compound & symmetry & case & method & remark & result \\
\hline
reaction Ti(N(CH3)2)3(Cp)* → Ti(N(CH3)2)2(Cp)* + N(CH3)2* on Si-terminated C54-TiSi2(111) precovered with 17.6 Ti per nm² & - & 1.82 nm² cell & harmonic transition-state theory on r2SCAN+rVV10//rev-vdW-DF2 & the same calculation in rev-vdW-DF2 missed its lab check on clean surfaces' barriers; the surface itself rearranges; may be too fast, as any rise to the separated fragments isn't counted & log10 of the fraction of gas-phase collisions with the surface that lead to reaction at 300 °C 0.0 \\
low-cristobalite SiO$_{2}$ (101) facet terminated by single silanols at 4.9/nm² & - & C atom (bonded to H, O and 2 C) of intact adsorbed InMe2(OiPr), coverage 0.61 per nm² & r2SCAN ΔSCF on r2SCAN+rVV10 geometries & its lab check passed, but had no case like this; at best metastable, as a reacted form is lower & binding energy E$_{b}$ of the carbon 1s level with respect to the vacuum level of the surface without adsorbates (calibrated to one measured line) 291.81 eV \\
the aqueous cleavage of the Si-N bond of Si(NH2)2(OH)-NHSiH3 (a cluster model of silicon nitride) by NH3 & - & 3 further explicit waters, etchant at 1 mol/L, associative path & r2SCAN-D4/SMD//B3LYP-D4 & this method missed its lab check; another of the molecules may react from a side branch more easily; ωB97M-V's Si-N barriers are far below those from measured etch rates & per-bond log10 TST rate (rate in s⁻¹) for 1 M etchant at T = 25 °C -0.8 \\
o-HfO$_{2}$ & #29 & C$_{O}$–H$_{i}$, charge +1, at a 3-fold site of O, C1 symmetry, local vibrational mode: the highest of 4, mainly a stretch of C-H & HSE06 at r2SCAN's lattice & - & harmonic wavenumber ν̃ 3084 cm^-1 \\
α-Al$_{2}$O$_{3}$ & #167 & point defect Li$_{Al}$, net spin 2 μB at charge +2 and 1 μB at charge +1 & HISS & from an extrapolated curve; such barriers missed their lab check, and real ones can be far lower & Marcus barrier for hole capture in charge state +1 0.12 eV \\
hydroxyl-covered monoclinic ZrO$_{2}$($\bar{1}$11) with a bridging OH density of 4.5 × 10¹⁴ cm⁻² & - & surface O atom (bonded to 3 Zr, and to C of the adsorbate; 0.6 Å below the adsorbate-free surface's top heavy atom) beside intact adsorbed hexafluorobutadiene, coverage 0.75 per nm² & r2SCAN ΔSCF on r2SCAN+rVV10 geometries & its lab check passed, but had no case like this & binding energy E$_{b}$ of the oxygen 1s level with respect to the vacuum level of the surface without adsorbates (calibrated to one measured line) 536.82 eV; XPS chemical shift of O 1s from the substrate component 2.16 eV; initial-state O 1s chemical shift referenced to the substrate signal 1.24 eV; final-state relaxation term in BE(O 1s) − BE(substrate O 1s) 0.92 eV \\
IrSi & Pnma & Cu on Ir's site, rich limits set by the pure elements or spontaneous vacancies, ignoring other compounds & PBEsol on r2SCAN geometries & not checked against measurements & solution energy of Cu under Ir-rich conditions, relative to bulk Cu 0.76 eV; solution energy of Cu under Si-rich conditions, relative to bulk Cu -0.70 eV \\
BP & #216 & substitutional Sc solute on the B site at a coherent (111) twin boundary, a rotation twin, charge 0 & r2SCAN (VASP) & not checked against measurements; a lower structure may be missing & segregation energy at the site closest to the fault plane (negative = bound) 0.073 eV; segregation energy at the lowest-energy site near the fault (negative = bound) -0.178 eV; change in the fault energy per 1% of sites (of the B sites, estimated for a dilute random solution) 5.1 mJ/m² \\
etch reaction of SiH$_{2}$F-SiH$_{3}$ with NH$_{4}$⁺/F⁻ (silicon cluster model, Si-Si bond breaking, aqueous) & - & 3 further explicit waters, etchant at 1 mol/L, its parts already together, associative path & DLPNO-CCSD(T)/CBS//B3LYP-D4 plus ωB97M-V/SMD solvation & this method missed its lab check; the change with temperature is unreliable & log10 of the pseudo-first-order Eyring rate constant per bond in s⁻¹ at 80 °C and 1 mol/L preassociated etchant 1.1 \\
Hf(MeCp)2N adsorbed on Hf/N-terminated HfN(100) & - & - & r2SCAN+rVV10//rev-vdW-DF2 & the same calculation in rev-vdW-DF2 missed its lab check; an adsorbate's ring lies on the surface, and has nearly left its metal & formation energy ΔE$_{f}$ with respect to solid hafnium and gaseous CH$_{4}$, NH$_{3}$ and H$_{2}$ 9.64 eV \\
extra Ag atom in OSG (SiCOH) in which one quarter of the bridges are CH$_{2}$ & - & charge -1, Fermi level at mid-gap, mean over cells' lowest sites & HSE06 on r2SCAN geometries & not checked against measurements; the glass is a bond-switching model & solution energy relative to a free silver atom 1.05 eV \\
amorphous InZnO_x (In/Zn = 1/2) & - & O atom (bonded to 4 Zn; 3.51 Å from the defect) at an O vacancy holding one H (charge +1; as H on metal; the missing O was bonded to 3 Zn; nearest metals Zn at 1.7 Å, Zn at 1.8 Å, Zn at 2.7 Å, Zn at 2.9 Å and Zn at 3.2 Å) & r2SCAN meta-GGA & not checked against measurements; a learned potential made the glass; without the cell's charged background, about 0.2 eV higher per unit of positive charge; with the core hole its sign may differ & initial-state O 1s core-level binding energy shift relative to the O average in the defect-free film -0.33 eV; O 1s BE shift (initial state only, same atom, defective minus pristine) -0.23 eV \\
wurtzite AlN & P63mc & Hf on Al's site next to S on N's site, in its lowest form at each charge & DD-r2SCAN & not checked against measurements & relaxation volume for q = +1, E$_{F}$ at the VBM 20.6 Å³; relaxation volume for q = +1, E$_{F}$ at the CBM 27.6 Å³; rate of change of the formation energy with equibiaxial tensile strain in (001), charge +1, Fermi level at the top of the valence band -400 meV/%; strain derivative of the defect formation energy for uniaxial stress along [100] (tensile strain positive), charge state +1, E$_{F}$ at the VBM, minimum over defect orientations -164 meV/%; max ∂E$_{form}$/∂ε for [100] uniaxial stress, tension positive, maximum taken over orientations, charge state q = +1, ε$_{F}$ = VBM -132 meV/% \\
SiC & #186 & He interstitial at the C-core 90° basal Shockley partial dislocation, 4H polytype, Burgers vector 1/3⟨1-100⟩, line along ⟨11-20⟩, glide plane (0001), core structure: glide set, with the single-period reconstruction, one defect per 12.3 Å of line & dielectric-dependent r2SCAN hybrid on r2SCAN geometries & the same calculation in r2SCAN missed its lab check in Si; the clean core has a lower form, which was corrected for & defect–dislocation interaction energy at defect charge q = 0, with attraction counted as positive 0.68 eV \\
rutile SnO2 & P42/mnm & Mn on Sn's site, charge 0, spin 3/2, about D2h symmetry, nucleus: O with 3 Sn at 2.06 to 2.08 Å, 4.62 Å from the atom with the most spin, mean of 2 alike & HSE06 hybrid DFT & - & ¹⁷O principal hyperfine coupling constant (smallest in magnitude) 0.05 MHz; ¹⁷O HFC principal value A$_{ii}$ (second largest in magnitude) -0.05 MHz; ¹⁷O A-tensor eigenvalue of largest magnitude 0.81 MHz; core spin-polarisation contribution to A$_{iso}$(¹⁷O) -0.25 MHz \\
clean (10$\bar{1}$0)-oriented GaN surface & - & Cl atom (bonded to Al, and to Ga of the surface) of intact adsorbed AlMe2Cl, coverage 1.01 per nm² & r2SCAN+rVV10 & at best metastable, as a reacted form is lower & Cl–Al bond length 2.40 Å; adsorbate–surface Cl–Ga bond length 2.31 Å; height relative to the topmost heavy atom of the surface before adsorption 2.3 Å \\